Simulation summary

Task: estimate the MACE-MPA-0 (machine-learned potential) result for Al7Cu3Ni4 in #38.
Answer: Hill-averaged shear modulus GH 49.33 GPa, Hill-averaged Young's modulus 133.7 GPa and VRH Poisson's ratio 0.355

Q: What does MACE-MPA-0 (machine-learned potential) give for Pd2Sc3Mg in #123?
A: The Hill-averaged shear modulus GH is 26.14 GPa, the Hill-averaged Young's modulus is 69.17 GPa, the stiffness matrix element C11 is 105.2 GPa, the stiffness matrix element C12 is 67.17 GPa, the stiffness matrix element C13 is 53.01 GPa and the stiffness matrix element C33 is 64.05 GPa.

Q: What does PET-OMAD-S (machine-learned potential) give for ordered GaP0.4Sb0.6 in #160?
A: The Hill-averaged shear modulus GH is 30.08 GPa, the Hill-averaged Young's modulus is 76.89 GPa, the stiffness matrix element C11 is 101.3 GPa, the stiffness matrix element C12 is 37.50 GPa, the stiffness matrix element C13 is 31.57 GPa and the stiffness matrix element C33 is 115.9 GPa.

Q: What does PET-OMat-S (machine-learned potential) give for CuAg in #166?
A: The Hill-averaged shear modulus GH is 28.30 GPa, the Hill-averaged Young's modulus is 77.97 GPa, the stiffness matrix element C11 is 160.4 GPa, the stiffness matrix element C12 is 92.45 GPa, the stiffness matrix element C13 is 71.91 GPa and the stiffness matrix element C33 is 163.4 GPa.

Task: estimate the PET-OMat-S (machine-learned potential) result for MgCd3Hf4Bi4 in Amm2.
Answer: Hill-averaged shear modulus GH 21.16 GPa, Hill-averaged Young's modulus 56.92 GPa, highest Γ-point phonon frequency of the simulation cell 215.5 cm-1, energy relative to the composition-weighted average of MgHfBi and CdHfBi in their I4/mmm forms 0.912 meV/atom, VRH Poisson's ratio 0.345 and longitudinal sound speed in the polycrystalline material 2.923 km/s

Task: estimate the SevenNet-0 (machine-learned potential) result for Au4Mg4Ba3 in #71.
Answer: Hill-averaged shear modulus GH 14.19 GPa, Hill-averaged Young's modulus 37.73 GPa, VRH Poisson's ratio 0.329, longitudinal sound speed in the polycrystalline material 2.827 km/s, shear sound speed (polycrystalline) 1.427 km/s and θD^el 156.7 K

Q: What does PET-MAD-S 1.6 (machine-learned potential) give for BiAs3Se6 in #11?
A: The Hill-averaged shear modulus GH is 7.12 GPa, the Hill-averaged Young's modulus is 18.78 GPa, the VRH Poisson's ratio is 0.319, the longitudinal sound speed in the polycrystalline material is 2.206 km/s, the shear sound speed (polycrystalline) is 1.138 km/s and the θD^el is 125.8 K.

Q: What does r2SCAN give for Cs3Bi3S3Te2Se in Cm?
A: The Hill-averaged shear modulus GH is 17.30 GPa, the Hill-averaged Young's modulus is 43.87 GPa, the energy relative to the composition-weighted average of CsBiSTe and CsBiSSe in their R3m forms is 5.915 meV/atom, the VRH Poisson's ratio is 0.268, the longitudinal sound speed in the polycrystalline material is 3.069 km/s and the shear sound speed (polycrystalline) is 1.728 km/s.